DFT results

formula  space group  system  method  result  observed
(110) titania-II surface  Pbcn  -  r²SCAN  surface energy per unit area 1.1 J/m²  TiO2 (rutile, P42/mnm): mean surface energy = 2.2 J/m² (surface enthalpy)
α-quartz-type ferric phosphate  -  -  r2SCAN+U  formation energy from the elements -2.2 eV atom⁻¹  formation enthalpy = -1267 kJ/mol, or -2.189 eV/atom (α, 298 K)
Al₂Cr₅C₃  R3̄m  -  r²SCAN  volume 11 Å³/atom  -
AlHf₂N MAX phase  P6₃/mmc  Oᵢ  r²SCAN  O binding energy (one added atom) 4.30 eV; partial atomic volume of a single added O atom 2.3 Å^3; change in total magnetization of the cell upon insertion of one O atom 0.00 μ_B  -
Cu₂ZrSi₂  I4/mmm  -  r²SCAN  calculated Eg 0.0 eV  -
GaLiPo₂  I4̄2d  -  r²SCAN  formation energy from the elements -0.5 eV atom⁻¹  -
TcZr₃  Immm  -  r²SCAN  rigidity modulus 58 GPa; E 149 GPa  -
(010) V₄MnNiO₁₂ surface  C2  -  r2SCAN+U  surface energy per unit area 0.6 J/m²  -